Simulation summary

When the neutral F vacancy in CsNa2H2F (Immm) (30-atom simulation cell, with respect to the elemental phases) is calculated with DFT (LDA) (remark: doubtful: it includes the strain energy of another functional's geometry), the defect formation enthalpy ΔH_f is 6.19 eV.

When a slab cut parallel to the (100) plane of ScAlGe (slab thickness of about 8 Å, indexed in the ordered cell, Al atoms nearest the surface replaced with In) is calculated with DFT-HSE06, the calculated electronic band gap is 0.00 eV.

We ran DFT-r2SCAN on a substitutional vanadium impurity at the Pt site in Cu3Au-type PtCu3 (on 1 of 8 sublattice sites) (remark: doubtful) and found that its total spin moment per cell is 3.374 μ_B.

When the neutral Ir vacancy (10-fold site) in Y4Ir4Ga (C2/m) (periodic cell with 27 atoms) is calculated with r2SCAN+SOC, the density of electronic states g(E) within roughly 0.4 eV on either side of the Fermi level is 0.572 states/eV per atom.

We ran BLYP on the neutral C vacancy in TiCrC (R3m) (periodic cell with 36 atoms) and found that its density of electronic states g(E) within roughly 0.4 eV on either side of the Fermi level is 0.850 states/eV per atom.

We ran DFT-PBEsol on RbBr2Cl(010) surface (Cm) (5.1-Å-thick slab) (remark: doubtful) and found that its distance between the top and bottom atomic planes of the slab is 3.554 angstrom.

When a neutral Si vacancy (site 2 of 5) in Si5C (P-3m1) (36-atom cell) is calculated with DFT-r2SCAN, the density of electronic states g(E) within roughly 0.4 eV on either side of the Fermi level is 0.145 states/eV per atom.

When C54-titanium disilicide is calculated with DFT (LDA), the density of electronic states g(E) within roughly 0.4 eV on either side of the Fermi level is 0.356 states/eV per atom.

When Co substituting for Cr (site 2 of 2) in TiCrN2 (P-3m1) (1 in 12) is calculated with DFT-PBEsol (remark: not the ground state), the substitutional energy is 1.51 eV.

When EuHg(110) surface (Pm-3m) (5.4-Å-thick slab) is calculated with DFT-HSE06, the work function φ is 2.85 eV.

When a substitutional Pb impurity at the Sn site in Sc3BSn (R-3m) (on 1 of 7 sublattice sites) is calculated with SG4, the substitutional energy is 0.53 eV.

We ran r2SCAN+SOC on the (001) surface of Sc3Au2Ga4 (C2/m) (14.6 Å film) and found that its work function φ is 4.13 eV.